DFT results

Mg2CdZnO4 (R3m) by PET-OMAD-S (machine-learned potential) -> lowest zone-center optical phonon frequency (negative if imaginary) 96.55 cm-1, Tr(κ_L)/3 at room temperature 5.045 W m⁻¹ K⁻¹, κ_L perpendicular to c at room temperature 6.052 W m⁻¹ K⁻¹, c-axis component of the lattice thermal conductivity tensor at room temperature 3.032 W m⁻¹ K⁻¹, lattice thermal conductivity (κ_xx + κ_yy + κ_zz)/3 at room temperature with one isotope per element 5.114 W m⁻¹ K⁻¹
Pb3SSe2 (C2/m) by PET-OMat-S (machine-learned potential) -> lowest zone-center optical phonon frequency (negative if imaginary) 10.03 cm-1
CdZn2Se3 (Imm2), at 4 GPa by PBEsol -> lowest zone-center optical phonon frequency (negative if imaginary) 42.27 cm-1
Ba2ZrSnO6 (Fm-3m) by HSE06 -> lowest zone-center optical phonon frequency (negative if imaginary) 76.62 cm-1